First-principles data

Al6AuZr2 (space group No. 65) (NSP calculation) was studied in DFT-r2SCAN, where its density ρ equals 5.53 g/cc, its cohesive energy equals 4.44 eV/atom and its density of states at the Fermi level equals 0.42 per eV per atom.
Within DFT-r2SCAN, CuCsF6 (space group No. 166) is found to have a density ρ of 3.76 g/cc and a cohesive energy of 2.88 eV/atom.